Crystal & Symmetry & Case & Functional & Remark & Result & expt. \\
\hline
YCo3 & R-3m & +0.8% uniaxial strain along [0001] & DFT-PBEsol & - & cell length a 4.888 Å; c 24.23 Å; theoretical density 7.917 g/cc; nearest-neighbor distance averaged over all atoms 2.517 Å; shortest Co nearest-neighbour distance 2.402 Å; longest Co–X distance (X = first-shell neighbor) 2.512 Å & unstrained YCo3 (PuNi3 type, R-3m): a = 5.005, c = 24.27 Å \\
YbPd5Al2 & I4/mmm & - & DFT-HSE06 & doubtful & density of states within about 0.2 eV of the Fermi energy 0.369 states/eV per atom & - \\
CaZn2O3 & Immm & - & DFT-PBEsol & - & average volume per atom 11 A^3/atom & - \\
Co2NiAl2 & R3m & - & PET-OMat-S (machine-learned potential) & - & lowest optical-branch frequency at the BZ center (negative for an imaginary mode) 175.9 1/cm & - \\